First-principles data

reaction CH3CHNCH3* → CH3CNCH3* + H* on η2-CuAl(001) by non-spin-polarized r²SCAN+rVV10//rev-vdW-DF2 (remark: the same calculation in rev-vdW-DF2 missed its lab check; these minima needn't be the lowest) -> forward reaction barrier relative to the local minimum directly before the TS 0.249 eV, reverse activation barrier from the local minimum immediately after the transition state 0.388 eV